Calculated properties

Ca5Si2Bi (Fmmm), V_Si× center, 32-atom cell, from the pure elements | DFT-r2SCAN | formation energy 2.47 eV
CoVO4 (C2/m), (0 0 1) slab, 5.9 Å film | PBEsol+SOC (remark: doubtful: it includes the strain energy of another functional's geometry) | surface energy per unit area 0.84 J/m²
Zr3CoNi2Al3 (P-62m), (10-10) surface, 5.9 Å film | DFT-HSE06 | calculated energy gap 0.00 eV
InPd4Bi2Sb (Imm2) | vdW-DF-cx (remark: doubtful: it includes the strain energy of another functional's geometry) | mixing energy relative to InPd4Sb3 and InPd4Bi3 in the Imm2 structure 2.654 meV/atom